Simulation summary

transition-state theory on PBEsol with r2SCAN+rVV10's prefactor run on individual Zn atom on the (100) surface of Ag (remark: the same calculation in r2SCAN+rVV10 missed its lab check on barriers; the prefactor is assumed, and may be tenfold off) finished: exchange frequency per pathway with a surface atom at 25 °C = 1700 s⁻¹, exchange frequency per pathway with a surface atom at 100 °C = 130000 s⁻¹, exchange frequency per pathway with a surface atom at 250 °C = 1.9e+07 s⁻¹, exchange frequency per pathway with a surface atom at 400 °C = 3e+08 s⁻¹
transition-state theory on r2SCAN+rVV10 run on a single Cu adatom on Cu(110) under 3% of biaxial compression (remark: not checked against measurements; the prefactor is assumed, and may be tenfold off) finished: exchange frequency per pathway with a surface atom at 25 °C = 2.8e+08 s⁻¹, exchange frequency per pathway with a surface atom at 100 °C = 1.9e+09 s⁻¹, exchange frequency per pathway with a surface atom at 250 °C = 1.7e+10 s⁻¹, exchange frequency per pathway with a surface atom at 400 °C = 5.9e+10 s⁻¹
transition-state theory on RPBE with r2SCAN+rVV10's prefactor run on a single Zr adatom on Au(100) (remark: the same calculation in r2SCAN+rVV10 missed its lab check on barriers; the adatom is metastable, as it's lower once it enters or rearranges the surface; the prefactor is assumed, and may be tenfold off; only a scale, as the barrier is under 3 kT) finished: exchange frequency per pathway with a surface atom at 25 °C = 3.5e+12 s⁻¹, exchange frequency per pathway with a surface atom at 100 °C = 3.6e+12 s⁻¹, exchange frequency per pathway with a surface atom at 250 °C = 3.8e+12 s⁻¹, exchange frequency per pathway with a surface atom at 400 °C = 3.9e+12 s⁻¹
transition-state theory on RPBE with r2SCAN+rVV10's prefactor run on individual W ad-atom on W(110) whose topmost layer has one in four atoms replaced by Mg (remark: not checked against measurements; the added element's arrangement is assumed; the prefactor is assumed, and may be tenfold off) finished: exchange frequency per pathway with a surface atom at 25 °C = 4.7e-27 s⁻¹, exchange frequency per pathway with a surface atom at 100 °C = 3.4e-19 s⁻¹, exchange frequency per pathway with a surface atom at 250 °C = 3.1e-10 s⁻¹, exchange frequency per pathway with a surface atom at 400 °C = 2.9e-05 s⁻¹
transition-state theory on r2SCAN+rVV10 run on a single Al adatom on Al(111) with Pb in a quarter of its top layer (remark: not checked against measurements; the adatom is metastable, as it's lower once it enters or rearranges the surface; the added element's arrangement is assumed; the prefactor is assumed, and may be tenfold off) finished: exchange frequency per pathway with a surface atom at 25 °C = 2500 s⁻¹, exchange frequency per pathway with a surface atom at 100 °C = 240000 s⁻¹, exchange frequency per pathway with a surface atom at 250 °C = 4.8e+07 s⁻¹, exchange frequency per pathway with a surface atom at 400 °C = 9.6e+08 s⁻¹